Computed values

Task: estimate the ωB97M-V/SMD//B3LYP-D4 with no outer waters result for aqueous [TaF4(OH)2]⁻ (octahedral, singlet).
Answer: lowest Ta–F WBI 0.63, greatest Wiberg index W(Ta–F) 0.65 and Ta–OH Wiberg bond index 0.88